Computed values

- amorphous Hf54Si23Zr23 oxide: r2SCAN with HSE06's shift (remark: a learned potential made the glass) calculated Tauc gap 5.46 eV, refractive index at 633 nm 1.972
- a-Sn₀.₆₅Ge₀.₂₂Zn₀.₁₃O₁.₈₇: r2SCAN with HSE06's shift (remark: a learned potential made the glass) calculated Tauc gap 2.48 eV, refractive index at 633 nm 2.001